compound & space group & system & method & result \\
\hline
lanthanum sulfide iodide (LaSI) & Pmmn & - & HSE06 & calculated band gap 3.81 eV \\
BaNbO$_{3}$F & Cmc2$_{1}$ & - & DD-r2SCANH with spin-orbit coupling & calculated band gap 5.95 eV \\
intermetallic MnFeIr$_{4}$ & P4/mmm & - & r²SCAN & E$_{f}$ -0.18 eV/atom \\
barium iodate (Ba(IO$_{3}$)$_{2}$) & Cm & - & r²SCAN & magnetization M 0.00 Bohr magnetons per atom \\
In$_{2}$O$_{2}$(CO$_{3}$) & Cm & - & a calculation of effective masses (r2SCAN on HSE06's structure, without spin-orbit coupling) & direction-averaged hole mass 2.58 mₑ; electron density-of-states effective mass 0.37 mₑ; effective electron mass m$_{n}$* in the direction of lowest mass 0.33 mₑ; heaviest principal electron mass 0.44 mₑ; splitting between the lowest and next conduction bands at the conduction band minimum 3.35 eV; valence-band DOS effective mass 2.88 mₑ \\
beta′-AgZn & - & - & PBEsol & electrical resistivity due to phonon scattering at room temperature along the least resistive direction 5.27 μΩ·cm; ratio of the largest to the smallest principal resistivity 1.00; resistivity due to phonon scattering at 77 K, calculated with Ziman's formula 1.12 μΩ·cm; temperature coefficient of the phonon-limited resistivity at room temperature 0.344 % per K; τ$_{Drude}$(300 K) 10.2 fs; unscreened plasma energy ħω_p calculated with the PBEsol functional 9.54 eV \\
lithium cobalt hydride (Li$_{4}$CoH$_{4}$) & I4/m & - & r2SCAN+rVV10 & mass per unit volume 2.06 g/cm³; energy relative to competing phases 126 meV atom⁻¹; cohesion energy 2.61 eV/atom; DOS at E$_{F}$ 0.08 per eV per atom \\
barium iridium arsenide (BaIr$_{4}$As$_{12}$) & Im$\bar{3}$ & - & r²SCAN & E$_{f}$ -0.54 eV/atom \\
intermetallic TaOsAl & P4/nmm & - & r²SCAN & V/N 15.2 Å³/atom \\
Ta3Be2 & P4/mbm & wavelength: 633, thickness: 10 & PBE & minimum ħω_p over polarizations 4.00 eV; reflectance at 633 nm 49 %; −ε′/ε″ (633 nm) 0.10; CIELAB L* 72; CIELAB a* 4; CIELAB b* 0.00 \\
NaMgBN$_{2}$ & P4/nmm & - & HSE06 & calculated band gap 2.79 eV \\
thallium indium diselenide (TlInSe$_{2}$) & I4/mcm & - & a calculation of effective masses (r2SCAN on HSE06+D3's structure, without spin-orbit coupling) & direction-averaged hole mass 0.42 mₑ; electron density-of-states effective mass 0.44 mₑ; effective electron mass m$_{n}$* in the direction of lowest mass 0.44 mₑ; heaviest principal electron mass 0.45 mₑ; splitting between the lowest and next conduction bands at the conduction band minimum 1.72 eV; valence-band DOS effective mass 0.51 mₑ \\
Ba$_{3}$B$_{6}$O$_{11}$F$_{2}$ & P2$_{1}$ & - & r²SCAN & ε$_{s}$ 8.6 \\
La$_{4}$Y$_{2}$B$_{2}$N$_{7}$ & C2/m & - & r2SCAN+rVV10 & V/N 14.8 Å³/atom \\
potassium nitrate (KNO$_{3}$) & P6$_{3}$/mmc & - & HSE06 & calculated band gap 4.87 eV \\
palladium aluminum germanide (PdAlGe) & F$\bar{4}$3m & - & r²SCAN & width of the energy window where the principal components of Re ε differ in sign 0.00 eV; CIELAB chroma 13; CIELAB L* 69; CIELAB a* 10; CIELAB b* -9; minimum ħω_p over polarizations 7.08 eV \\